MS-B86bl run on Y2Pt9Ag (P4/mmm, No. 123), neutral antisite Y on the Pt sublattice (YPt) (site 4 of 4), 24-atom simulation cell finished: density of electronic states g(E) within roughly 0.4 eV on either side of the Fermi level = 0.595 states/eV per atom